At the rev-vdW-DF2 level, Al(CH3CH(CH2)CH3)3 adsorbed on Al/Ni-terminated NiAl(110) precovered with 7.3 CO per nm² (1.64 nm² cell) (remark: it may split as it lands) shows a longest Al-C bond length within the adsorbate of 2.00 Å and a longest C-C bond length within the adsorbate of 1.54 Å.